Calculated properties

Crystal & Space group & Case & Theory & Remark & Result \\
\hline
polar Pca2₁ HfO$_{2}$ containing Mg on 6.25% of cation sites together with compensating O-site vacancies on 3.12% of O sites & - & clamped to the polar phase's (111) plane at -2% biaxial strain, in its own lowest orientation, one quasi-random Hf30Mg2O62 cell & r2SCAN+rVV10 & - & cell volume per cation 32.38 Å3; mean in-plane stress (tensile positive) -7.7 GPa \\
monoclinic zirconium oxide & P2$_{1}$/c, monoclinic & N$_{O}$-Ga$_{Zr}$, charge +1, spin 1/2, on the O site with 3 Zr at a mean 2.09 Å, about C1 symmetry, nucleus: N with 1 O at 1.38 Å, 1 Ga at 1.93 Å and 2 Zr at 2.23 to 2.95 Å, part of the defect and with the most spin & hybrid DFT (HSE06) & this charge is never the stable one & p-projected spin magnetization within the atom's PAW sphere 0.533 electrons \\
HfZrO$_{4}$ (hafnium zirconate) & Pc, monoclinic & Sc$_{Hf}$-F$_{O}$, polar orthorhombic phase, Hf and Zr in alternate (001) planes, charge -1, spin 1/2, on the O site with 2 Hf and 1 Zr at a mean 2.11 Å, about C1 symmetry, nucleus: Zr with 7 O at 2.06 to 2.26 Å, 3.52 Å from the atom with the most spin & r2SCAN on HSE06 geometries & - & Voronoi spin population of the atom 0.027 electrons \\
tetragonal P42/nmc HfO$_{2}$ with Ca substituting 6.25% of the cation sites and charge-compensating vacancies on 3.12% of the O sites & - & clamped to the polar phase's (111) plane at -2% biaxial strain, in its own lowest orientation, one quasi-random Hf30Ca2O62 cell & HSE06 on r2SCAN+rVV10 geometries & not checked against measurements; the tetragonal cell is distorted, and is tetragonal only on average & HOMO energy relative to the polar Pca2_1 film, anion-aligned 0.04 eV; CBM relative to the polar Pca21 film's CBM, anion-aligned 0.59 eV \\
breakdown of HCOOH* into HCO* and OH* on an Ru(0001) surface carrying a preadsorbed F layer of 11.8 atoms per nm² & - & 1.02 nm² cell & harmonic transition-state theory on RPBE//rev-vdW-DF2 & the barrier may be too high, as the path starts above the reactants' lowest state & log10 of the rate constant of the forward reaction in s⁻¹ at 200 °C -15.6; log10 of the rate constant of the forward reaction in s⁻¹ at 300 °C -10.8; log10 of the rate constant of the forward reaction in s⁻¹ at 400 °C -7.4; log10 of the reverse reaction rate per site in s⁻¹ at unit coverages and 300 °C 10.1; log10 of the reactive sticking probability at 300 °C, assuming no blocking by the layer -24.1 \\
cubic Y2O3 & Ia-3 & N on O's site next to a vacancy of O, charge +2, spin 1/2, about C1 symmetry, nucleus: O with 4 Y at 2.16 to 2.35 Å, 3.13 Å from the atom with the most spin & DD-PBE0 on HSE06 geometries & - & Fermi contact hyperfine coupling a$_{iso}$ of ¹⁷O -1.50 MHz; anisotropic ¹⁷O hyperfine coupling constant b (A∥ = a + 2b) -1.73 MHz; electric quadrupole interaction constant eQV_zz/h of O-17 -1.04 MHz; Voronoi spin population of the atom 0.012 electrons \\
interstitial H near the SiO$_{2}$/Si$_{0.75}$Ge$_{0.25}$(110) interface, with the Si$_{0.75}$Ge$_{0.25}$ strained to Si & - & 0.3 Å into the Si0.75Ge0.25 from interface 1, bonded to 2 Si at charge +1, bonded to 1 Si at charge -1 & DFT (r2SCAN) & one site in one model; a metastable level in HSE06; its rebonding leaves an atom further out short of a bond; the same calculation in HSE06 missed its lab check & +1/0 CTL relative to the Si$_{0.75}$Ge$_{0.25}$ VBM 0.52 eV; 0/-1 CTL relative to the Si$_{0.75}$Ge$_{0.25}$ VBM 0.04 eV \\
polar Pca2₁ ZrO$_{2}$ containing Ga on 12.5% of cation sites together with compensating O-site vacancies on 3.12% of O sites & - & clamped to the polar phase's (001) plane at +2% biaxial strain, in its own lowest orientation, one quasi-random Zr28Ga4O62 cell & DFT (r2SCAN) & not checked against measurements; the best-oriented polar phase is strongly distorted & energy with respect to the monoclinic-phase film 25.8 meV per formula unit \\
cubic Ge (germanium) & Fd-3m, cubic & Se replacing Ge at the 90° Lomer dislocation, Burgers vector 1/2⟨110⟩, line along ⟨110⟩, glide plane (001), core structure: 5/7 ring, one defect per 16.1 Å of line & HSE06 on r2SCAN geometries & not checked against measurements; an electronic state is unsure; the crystal between the cell's cores is strongly sheared & lowest-formation-energy charge state in the dislocation core, E$_{F}$ − E$_{V}$ = 12% of E$_{g}$ 2 e; most stable charge state in the bulk with the Fermi level 12% of the way up the gap 2 e; bulk defect level (+2/+1) above E$_{v}$ 0.35 eV; bulk defect level (+1/0) above E$_{v}$ 0.64 eV \\
hexagonal gallium mononitride & - & Sc$_{Ga}$-Fe$_{Ga}$, charge 0, spin 5/2, about C1 symmetry, nucleus: Sc with 4 N at 2.05 to 2.07 Å, part of the defect, 3.21 Å from the atom with the most spin & DD-PBE0 on HSE06 geometries & not checked against measurements & scandium-45 quadrupole coupling constant (QCC) -5.38 MHz \\
cubic BAs (boron monoarsenide) & F-43m, cubic & in shear on (110) along [001], other stresses relaxed & DFT (r2SCAN) & - & lowest phonon frequency at 21% shear strain (small-supercell wavevectors, translational modes excluded, negative if imaginary) 4.36 THz \\
aqueous cleavage of the Si-H bond of Si(OSiH3)2(SiH3)-H (a cluster model of silicon's native oxide) by HF with H3O⁺ & - & 3 further explicit waters, etchant at 1 mol/L, its parts already together, associative path & PBE0-D3(BJ)/SMD//B3LYP-D4 & this method missed its lab check; the change with temperature is unreliable & per-bond log10 TST rate (rate in s⁻¹) for 1 M preassociated etchant at T = 80 °C -0.8 \\